Computed values

CaVNiAs2 in I-4m2, on the lattice of SrVNiAs2 by DFT (r2SCAN) -> density of states within about 0.2 eV of the Fermi level 0.462 states/eV per atom, spin polarisation near the Fermi level 32.47 %, largest spin moment on one atom 1.611 μB
orthorhombic Mg3RhGa2 in Immm, no. 71, -2% uniaxial strain parallel to [100] by DFT (r2SCAN) -> density of states within about 0.2 eV of the Fermi level 0.444 states/eV per atom